Simulation summary

We ran rev-vdW-DF2 on the reaction N2H4* → 2 NH2* on Ir(211) precovered with 1.6 (MeCp) per nm² (A = 1.82 nm²) and found that its length of the breaking N-N bond at the TS is 1.75 Å, its modulus of the imaginary harmonic frequency of the transition structure on a rigid slab is 454 1/cm, its net charge on the adsorbate at the saddle point (Bader partitioning) is 0.06 e and its ΔE$_{ZPE}$‡ for the forward reaction is -0.08 eV.

When dissociation of adsorbed N$_2$H$_4$ into 2 adsorbed NH$_2$ on Ru(0001) at a Cl precoverage of 5.9 nm⁻² (A = 1.02 nm²) is calculated with rev-vdW-DF2, the length of the breaking N-N bond at the TS is 1.99 Å, the modulus of the imaginary harmonic frequency of the transition structure on a rigid slab is 306 1/cm, the net charge on the adsorbate at the saddle point (Bader partitioning) is -0.09 e and the ΔE$_{ZPE}$‡ for the forward reaction is -0.12 eV.